Computed values

Task: estimate the r²SCAN+U result for CsFeO2 [Pbca].
Answer: gain of the lowest order found, collinear or not, over the try's own 0.0 meV per magnetic atom, gain of a non-collinear order with the crystal held 0.0 meV per magnetic atom, gain of a non-collinear order over the lowest collinear one 0.0 meV per magnetic atom, gain of a non-coplanar order over the lowest flat or collinear one 0.0 meV per magnetic atom, lead of the lowest order, collinear or not, over parallel spins 344 meV per magnetic atom and magnetisation with spins free to turn 0.00 T

Task: estimate the r²SCAN+rVV10 result for AlZr2Se6 [P21/m].
Answer: formation energy -1.31 eV per atom